[LDA] tetragonal ordered Si₀.₂₅Ge₀.₇₅O₂ (P4̄m2) (remark: doubtful: it includes the strain energy of another functional's geometry): ΔH_mix relative to SiO₂ (Fd3̄m) and GeO₂ (Fd3̄m) = 7.843 meV per atom
[rigid-ion Morse (force field)] tetragonal ordered Si₀.₇₅Ge₀.₂₅O₂ (P4̄m2) (remark: doubtful: the cell and its end members may not have kept one structure): ΔH_mix relative to SiO₂ (Fd3̄m) and GeO₂ (Fd3̄m) = 8.045 meV per atom